Simulation summary

formula & system & theory & remark & Bader charge of the reacting Ru atom at the transition state [e] & Bader charge of the reacting S atom at the transition state [e] & Bader charge of the reacting Ti atom at the transition state [e] & Bader charge of the reacting I atom at the transition state [e] \\
\hline
bare Ru(0001) & reaction [C4H9S]* + TiI4 → I* + [C4H9S]TiI3 at a full inhibitor layer of butanethiol (bound by BuSH → C4H9S* + ½ H2; 5.7 per nm²), 1.57 nm² cell & r2SCAN+rVV10 & an inhibitor lifts off the surface, over an unknown barrier; includes a rearrangement of the surface & 0.12 & -0.54 & 1.58 & -0.29 \\